Computed values

tetragonal Y7In3N2 (No. 139) by r2SCAN → formation enthalpy -1.05 eV/atom
kyawthuite (bismuth antimonate) by r2SCAN+rVV10 → formation enthalpy -1.59 eV/atom
monoclinic TlNb12As4Te12 (No. 8) by r2SCAN+rVV10 → formation enthalpy -0.63 eV/atom
corundum-type chromium sesquioxide by r2SCAN+U → formation enthalpy -2.38 eV/atom [observed: formation enthalpy -1139.7 kJ/mol (298 K)]
Sr3ZnO4 (R-3c) by r2SCAN → formation enthalpy -2.59 eV/atom
orthorhombic As2TeSe5 (No. 63) by r2SCAN+D4 → formation enthalpy 0.05 eV/atom
hexagonal Y2CTe (No. 194) by r2SCAN+rVV10 → formation enthalpy -1.11 eV/atom
tetragonal YNi2B2C (yttrium nickel borocarbide) (No. 139) by r2SCAN → formation enthalpy -0.56 eV/atom
monoclinic SnTe5 (No. 10) by r2SCAN+U+rVV10 → formation enthalpy -0.06 eV/atom
HgAs2 (P63/mmc) by r2SCAN → formation enthalpy 0.01 eV/atom
cubic Sc12Co6Sn (No. 204) by r2SCAN → formation enthalpy -0.26 eV/atom
tetragonal Hg4Te3S (No. 115) by r2SCAN+rVV10 → formation enthalpy -0.15 eV/atom
cubic Cr2Ru (No. 227) by r2SCAN → formation enthalpy 0.22 eV/atom
trigonal HfTiInN (No. 164) by r2SCAN → formation enthalpy -1.16 eV/atom
monoclinic scandium sesquioxide by r2SCAN → formation enthalpy -3.79 eV/atom [observed: Sc2O3 (cubic, Ia-3): formation enthalpy -1908.3 kJ/mol, or -3.9556 eV/atom (298 K)]
monoclinic Rh2SnAs (No. 14) by r2SCAN → formation enthalpy -0.58 eV/atom